Calculated properties

Calculations on Pt substituting for Sb (site 3 of 3) in SbTe (P-3m1) (1 in 18) with r2SCAN-L (remark: doubtful: it includes the strain energy of another functional's geometry) yield a substitution energy of 0.59 eV.
Calculations on Sc incorporated on the Hf sublattice (Sc_Hf) in ordered Hf1.5Zr0.5C (R-3m) (1 in 12) with r2SCAN yield a substitution energy of 0.17 eV.
With LDA, we obtain for Zr incorporated on the Bi sublattice (Zr_Bi) in pyroxene-type BiGaO3 (1 in 8) (remark: doubtful: it includes the strain energy of another functional's geometry) a substitution energy of -4.81 eV.
With PBEsol, we obtain for Sr incorporated on the La sublattice (Sr_La) in B2LaO6Sc (R-3) (1 in 4) (remark: doubtful: it includes the strain energy of another functional's geometry) a substitution energy of 3.39 eV.
With PET-OMat-S (machine-learned potential), we obtain for Lu substituting for Y in orthorhombic LaYO3 (Pnma) (1 in 8) a substitution energy of -0.35 eV.
Calculations on Ge incorporated on the Ga sublattice (Ge_Ga) (site 2 of 8) in ordered GaSe0.625S0.375 (P3m1) (1 in 24) with rVV10 yield a substitution energy of 1.52 eV.
With r2SCAN, we obtain for Fe substituting for Au in A15 Ta3Au (Pm-3n) (1 in 8) a substitution energy of 0.23 eV.
With r2SCAN, we obtain for W incorporated on the Ta sublattice (W_Ta) (site 1 of 2) in Nb4Ta3 (I4/mmm) (1 in 15) a substitution energy of -0.08 eV.
Calculations on Ge incorporated on the Si sublattice (Ge_Si) in Cu2HgS3SiTe (Cm) (1 in 4) with LDA (remark: doubtful: it includes the strain energy of another functional's geometry) yield a substitution energy of 0.64 eV.
With r2SCAN, we obtain for P incorporated on the C sublattice (P_C) in CHfN2Nb2 (I4mm) (1 in 5) a substitution energy of 1.66 eV.
Calculations on Y incorporated on the Zr sublattice (Y_Zr) in PZO (Imma) (1 in 6) with r2SCAN yield a substitution energy of 2.45 eV.
With r2SCAN, we obtain for Cu incorporated on the Ag sublattice (Cu_Ag) in chalcopyrite AIS (1 in 8) a substitution energy of -0.11 eV.
With r2SCAN+SOC, we obtain for Sb incorporated on the Cu sublattice (Sb_Cu) in AuCu I (1 in 16) a substitution energy of 1.12 eV.
With r2SCAN, we obtain for In incorporated on the Hg sublattice (In_Hg) (site 2 of 2) in Hg3Se4Sn (I-42m) (1 in 12) a substitution energy of -0.45 eV.
With r2SCAN, we obtain for C incorporated on the O sublattice (C_O) in ruthenium(IV) oxide (Pa-3) (1 in 16) a substitution energy of 4.57 eV.
With r2SCAN, we obtain for Zn incorporated on the Ga sublattice (Zn_Ga) in CGaHf2 (P63/mmc) (1 in 8) a substitution energy of 0.95 eV.